{"compound": "Na3GeO3", "space_group": "R-3", "method": "r2SCAN meta-GGA", "volume per atom [Å³/atom]": 14.6}
{"compound": "LuVO3", "space_group": "Pnma", "method": "r2SCAN+U", "theoretical minimum direct energy gap [eV]": 1.05}